Simulation summary

Compound	Space group	System	Theory	Remark	Result
RbTe	P-62m	-	PBEsol+D3(BJ)	doubtful: it includes the strain energy of another functional's geometry	ΔEf -0.76 eV per atom
Sc2IrInO8	Cmmm	neutral O vacancy (next to 1 Ir), 24-atom cell	HSE06	-	electronic density of states near the Fermi level (within about 0.4 eV) 0.224 states/eV per atom
GaAlIn₂Zr₄	P4/mmm	-	r2SCAN-L	doubtful: it includes the strain energy of another functional's geometry	E_mix (ref. Zr₂InAl and Zr₂InGa, both P4/mmm) 4.067 meV per atom
Sr2Zn7In	P-4m2	neutral Sr vacancy, 30-atom cell	r2SCAN	-	electronic density of states near the Fermi level (within about 0.4 eV) 0.454 states/eV per atom
V2OH2F2	C2/c	-	r2SCAN	-	Hill shear modulus 40.87 GPa; E_Hill 104.5 GPa; largest local magnetic moment (spin contribution) 1.562 μ_B; polycrystalline Poisson's ratio ν (Hill average) 0.279; longitudinal wave velocity of the polycrystalline aggregate 6.228 km s⁻¹; transverse acoustic velocity vT in polycrystalline form 3.450 km s⁻¹
PtRhRu₂	P4mm	-	PET-MAD-S 1.6 (machine-learned potential)	-	lowest zone-centre optic mode frequency (negative when imaginary) 103.8 cm-1
ReTaSi	P31m	-	rev-vdW-DF2	-	electronic density of states near the Fermi level (within about 0.4 eV) 0.571 states/eV per atom
WTa₂	P3̄m1	(112̄0) slab, film thickness 9.1 Å	HISS	-	electronic density of states near the Fermi level (within about 0.2 eV) 0.754 states/eV per atom
CaHSBr	P6₃mc	(112̄0) slab, film thickness 4.3 Å	HSE06	-	conduction band minimum below the vacuum level 2.26 eV
Mg₂NF	I4₁/amd	(001) slab, film thickness 7.5 Å	HSE06	-	γ_surf 0.91 J m-2
W₂SSe₂Te	P3m1	neutral V_W center (next to 3 Se and 3 Te), 24 atoms/cell	mBEEF	doubtful: the moment doesn't fit the electron count, so bands are partly filled on this k-mesh	total magnetization of the cell 0.751 μ_B; largest local magnetic moment (spin contribution) 0.123 μ_B
LiK₂Sb	Cmcm	neutral V_Li center, vs. pure elements, 32 atoms/cell	optPBE-vdW	doubtful: it includes the strain energy of another functional's geometry	E_f 1.39 eV
Cs2BeO2	C2/m	(010) surface, 11.7 Å film	HSEsol	-	conduction band minimum below the vacuum level 0.80 eV
Ir₂ThGe₂	P4/nmm	-	r2SCAN	doubtful	electronic density of states near the Fermi level (within about 0.2 eV) 0.463 states/eV per atom
ZnV₂N	P6₃/mmc	(101̄0) slab, film thickness 9.9 Å	AM05	-	electronic density of states near the Fermi level (within about 0.2 eV) 0.610 states/eV per atom
ZnPt₃Ti₂	C2/m	(100) slab, film thickness 12.3 Å	r2SCAN	-	electron work function 4.12 eV